Computed values

Ba7Ca8Ni(O2)16 (space group P1) was studied in PBE0 (remark: the magnetic order is undecided), where its maximum atomic magnetic moment μ_max equals 1.60 μB and its magnetic polarization J equals 0.03 T.
Within r2SCAN meta-GGA, Ag₆MgF₁₂ (space group R3̄, No. 148) is found to have a maximum atomic magnetic moment μ_max of 0.42 μB, a magnetic polarization J of 0.17 T, a magnitude of the spin polarisation of the Fermi-level density of states of 100 % and a min(E_non-FM) − EFM of 5 meV per magnetic atom.
Within r²SCAN+U, Pb₂MnO₆ (space group P4₂/mnm, No. 136) is found to have a maximum atomic magnetic moment μ_max of 2.67 μB, a magnetic polarization J of 0.31 T and a min(E_non-FM) − EFM of 5 meV per magnetic atom.
Within r²SCAN+rVV10, GeNb7S16 (space group P-1) (remark: the magnetic order is undecided) is found to have a maximum atomic magnetic moment μ_max of 0.21 μB and a magnetic polarization J of 0.00 T.
CmC₂ (space group Cmcm, No. 63) was studied in r2SCAN meta-GGA, where its maximum atomic magnetic moment μ_max equals 6.43 μB, its magnetic polarization J equals 0.00 T, its magnitude of the spin polarisation of the Fermi-level density of states equals 0.00 % and its min(E_non-FM) − EFM equals -32 meV per magnetic atom.
Within r²SCAN+U, FeSn(BO₃)₂ (space group R3̄, No. 148) is found to have a maximum atomic magnetic moment μ_max of 3.52 μB, a magnetic polarization J of 0.00 T and a min(E_non-FM) − EFM of -1 meV per magnetic atom.
Sc₆Hf₂N₇ (space group P3m1, No. 156) was studied in r2SCAN meta-GGA (remark: the magnetic order is undecided), where its maximum atomic magnetic moment μ_max equals 0.15 μB, its magnetic polarization J equals 0.04 T and its magnitude of the spin polarisation of the Fermi-level density of states equals 19 %.
Within r2SCAN meta-GGA, CoO2 (space group Fd-3m) is found to have a maximum atomic magnetic moment μ_max of 0.63 μB, a magnetic polarization J of 0.38 T, a magnitude of the spin polarisation of the Fermi-level density of states of 100 % and a min(E_non-FM) − EFM of 23 meV per magnetic atom.